We ran r2SCAN+rVV10 on nonstoichiometric wurtzite-type ZnO in which 4.17% of the oxygen positions are left empty and uncompensated (stress-free, Zn48O46 cell) (remark: not checked against measurements) and found that its longitudinal wave velocity along the c axis at constant electric displacement is 6.17 km/s.
We ran r2SCAN+rVV10 on wurtzite GaN alloyed with Zn and Mo at 12.5% and 4.17% of the cation sites, respectively (stress-free, one quasi-random Ga40Zn6Mo2N48 cell) (remark: not checked against measurements) and found that its longitudinal wave velocity along the c axis at constant electric displacement is 7.62 km/s.
When wurtzite-type ZnO with magnesium substituted on 66.7% of the cation sites (stress-free, one quasi-random Mg32Zn16O48 cell) is calculated with DFT-HSE06 (remark: not checked against measurements), the longitudinal wave velocity along the c axis at constant electric displacement is 7.39 km/s.
When AlN (wurtzite), Sc content 16.7% of all cation sites, Sc in alternate (0001) layers only (stress-free, Al40Sc8N48 cell) is calculated with DFT-r2SCAN, the longitudinal wave velocity along the c axis at constant electric displacement is 10.02 km/s.
We ran DFT-PBEsol on wurtzite AlN with Zn on 4.17% of the cation sites and Zr on 4.17% of the cation sites (stress-free, one quasi-random Al44Zn2Zr2N48 cell) and found that its longitudinal wave velocity along the c axis at constant electric displacement is 10.04 km/s.
When wurtzite-type ZnO with beryllium substituted on 33.3% of the cation sites (stress-free, one quasi-random Zn32Be16O48 cell) is calculated with DFT-r2SCAN (remark: not checked against measurements), the longitudinal wave velocity along the c axis at constant electric displacement is 7.02 km/s.
We ran r2SCAN+rVV10 on wurtzite-type ZnO with magnesium substituted on 50% of the cation sites ((0001) film at -3% biaxial strain, one quasi-random Zn24Mg24O48 cell) (remark: not checked against measurements) and found that its longitudinal wave velocity along the c axis at constant electric displacement is 7.84 km/s.
We ran DFT-HSE06 on wurtzite AlN alloyed with Be and Si at 25% and 25% of the cation sites, respectively (stress-free, one quasi-random Al24Be12Si12N48 cell) and found that its longitudinal wave velocity along the c axis at constant electric displacement is 11.43 km/s.